Compound & Space group & System & Method & Calculated lowest direct band-gap energy E$_{dir}$ [eV] \\
\hline
Cd2ZnSeTe2 & Imm2 & (010) surface, 6.6 Å film & PBE0@PBE & 2.580 \\
Lu$_2$Si$_3$N$_4$O$_3$ & P-42$_1$m & (100) facet, 11.4-Å-thick slab & HSE06@PBE & 2.700 \\